DFT results

gaseous MoCl2(CO)⁺, quartet, cation of: carbonyldichloromolybdenum by ωB97X-D3(BJ) → distance from the molybdenum centre to a ligand chlorine atom 2.190 Å, interatomic distance d(Mo-C) 2.118 Å, C–Mo–Cl valence angle 100 deg, Cl–Mo–Cl angle 122 deg
gas-phase reaction MoOCl4 + B(OH)(OSiH3)2 → MoO(OB(OSiH3)2)Cl3 + HCl, second reactant: a molecular model of boron's hydroxyl; surface modeled: silica by ωB97X-D3(BJ) → distance between the Mo and Cl atoms of the reacting bond in the first reactant 2.27 Å, Mayer bond order of the reacting Mo-Cl bond in the first reactant 1.09, Hirshfeld charge of Mo in the first reactant 0.82 e, d(H–O) of the reacting bond in the second reactant 0.96 Å, Mayer bond order in reactant 2 of the H–O bond involved in the reaction 0.91
transition state of the gas-phase ligand exchange MoCl4 + SiH3N(CH3)2 → Mo(N(CH3)2)Cl3 + SiH3Cl, triplet channel by ωB97X-D3(BJ) → r(Mo–Cl) for the bond being broken 2.50 Å, Mo-Cl Mayer bond order (breaking bond) 0.56, r(Si–N) for the bond being broken 2.03 Å, Si-N Mayer bond order (breaking bond) 0.56, forming Mo–N bond length 2.04 Å, Mayer bond order of the forming Mo-N bond 0.70
protonolysis channel of the gas-phase MoCl₄ + (CH₃)₂NNH₂ reaction leading to Mo(CH₃N(CH₃)NH)Cl₃ + HCl by ωB97X-D3(BJ) → distance between the Mo and Cl atoms of the reacting bond in the first reactant 2.22 Å, Mayer bond order of the reacting Mo-Cl bond in the first reactant 1.12, Hirshfeld charge of Mo in the first reactant 0.61 e, d(H–N) of the reacting bond in the second reactant 1.01 Å, Mayer bond order in reactant 2 of the H–N bond involved in the reaction 0.99
the product complex of the gas-phase reaction MoCl5 + Si(OH)(NH2)3 → Mo(OSi(NH2)3)Cl4 + HCl, doublet; second reactant: a molecular model of a silanol on nitride; surface modeled: silicon nitride by ωB97X-D3(BJ) → r(Mo–Cl) of the scissile bond 4.63 Å, molybdenum-chlorine bond order from Mayer analysis for the bond that the reaction breaks 0.00, r(H–O) of the scissile bond 2.97 Å, hydrogen-oxygen bond order from Mayer analysis for the bond that the reaction breaks 0.00, distance between the Mo and O atoms that become bonded in the reaction 1.82 Å, bond order (Mayer) of the Mo–O bond formed on going from reactants to products 1.14
the reactant complex of the gas-phase reaction MoCl5 + Si(NH2)(OSiH3)3 → Mo(NH2)Cl4 + SiCl(OSiH3)3, doublet; second reactant: a molecular model of an amino group on oxide; surface modeled: silicon oxynitride by ωB97X-D3(BJ) → r(Mo–Cl) of the scissile bond 2.33 Å, molybdenum-chlorine bond order from Mayer analysis for the bond that the reaction breaks 1.00, r(Si–N) of the scissile bond 1.78 Å, silicon-nitrogen bond order from Mayer analysis for the bond that the reaction breaks 0.97, distance between the Mo and N atoms that become bonded in the reaction 2.27 Å, bond order (Mayer) of the Mo–N bond formed on going from reactants to products 0.48
protonolysis reaction MoOCl$_{4}$(g) + HCOOH(g) → MoO(HCOO)Cl$_{3}$(g) + HCl(g) by ωB97X-D3(BJ) → distance between the Mo and Cl atoms of the reacting bond in the first reactant 2.27 Å, Mayer bond order of the reacting Mo-Cl bond in the first reactant 1.09, Hirshfeld charge of Mo in the first reactant 0.82 e, d(H–O) of the reacting bond in the second reactant 0.97 Å, Mayer bond order in reactant 2 of the H–O bond involved in the reaction 0.95
activated complex in the gas-phase reaction between MoOCl$_{4}$ and cyclic CH$_{2}$SiH$_{2}$CH$_{2}$SiH$_{2}$ yielding MoO(CH$_{2}$SiH$_{2}$CH$_{2}$SiH$_{2}$Cl)Cl$_{3}$, singlet path; second reactant: a molecular model of a carbosilane ring of two Si; surface modeled: a low-k organosilicate by ωB97X-V → r(Mo–Cl) for the bond being broken 2.59 Å, Mo-Cl Mayer bond order (breaking bond) 0.63, r(Si–C) for the bond being broken 2.12 Å, Si-C Mayer bond order (breaking bond) 0.60, forming Mo–C bond length 2.30 Å, Mayer bond order of the forming Mo-C bond 0.66